First-principles data

r²SCAN-D4//ωB97X-D3(BJ) gives the B⁻ + I channel of DEA to gaseous BI (remark: not checked against measurements) a thermochemical onset at 0 K of 2.90 eV.
ωB97M-V//ωB97X-D3(BJ) predicts that the production of NCO⁻ plus MgCl by dissociative attachment of a free electron to vapor-phase MgCl(NCO) (remark: not checked against measurements) has a thermochemical onset at 0 K of 1.27 eV.
PBE0-D3(BJ)//ωB97X-D3(BJ) predicts that the gas-phase dissociative ionization e⁻ + HSO2 → S(O)H⁺ + O + 2 e⁻ (remark: not checked against measurements) has a thermochemical onset at 0 K of 14.03 eV.
PBE0-D3(BJ)//ωB97X-D3(BJ) predicts that the gas-phase dissociative ionization e⁻ + ScCl2(OEt) → ScCl(OEt)⁺ + Cl + 2 e⁻ (remark: not checked against measurements) has a thermochemical onset at 0 K of 11.45 eV.
PBE0-D3(BJ)//ωB97X-D3(BJ) predicts that the gas-phase dissociative ionization e⁻ + HfF2Cl2 → HfF2Cl + Cl⁺ + 2 e⁻ (remark: not checked against measurements) has a thermochemical onset at 0 K of 18.19 eV.
PBE0-D3(BJ)//ωB97X-D3(BJ) predicts that the gas-phase dissociative electron attachment e⁻ + GeMe3(Me-amd) → GeMe3 + Me-amd⁻ (Me-amd: N,N'-dimethylacetamidinato) (remark: not checked against measurements) has a thermochemical onset at 0 K of 1.67 eV.
ωB97M-V//ωB97X-D3(BJ) gives the gas-phase ion-pair formation e⁻ + MoCpF2 → MoF2⁺ + Cp⁻ + e⁻ (remark: not checked against measurements; a ground state's spin is unsure) a thermochemical onset at 0 K of 10.46 eV.
r²SCAN-D4//ωB97X-D3(BJ) gives electron-impact dissociative attachment of CCl2I2 gas forming CClI2 and Cl⁻ (remark: not checked against measurements) a thermochemical onset at 0 K of -0.93 eV.